DFT results

bare Cu(111) versus amorphous HfO2 with 6.7 OH per nm², initial uptake of HfCl4 after the inhibitor pyrrole (100 Pa; a layer with a one-molecule gap in each cell wherever it stays), precursor at 10 Pa / transition-state theory on optB88-vdW//r2SCAN+rVV10 (no better than guessing on published processes) (remark: r2SCAN+rVV10 missed its lab check on sticking probabilities; first steps on ideal surfaces, not a film's selectivity; one patch of a glass that a learned potential made; the limits are for a further step that takes 1 s or no time; this approach missed its lab check on selectivity; uptake on Cu(111) is rough; uptake on HfO2 is rough) / log10 uptake-rate ratio, Cu(111) over HfO2, at 150 °C (lower bound) -8.1 / upper end of the range of log10(rate on Cu(111) / rate on HfO2) for uptake at 150 °C 0.0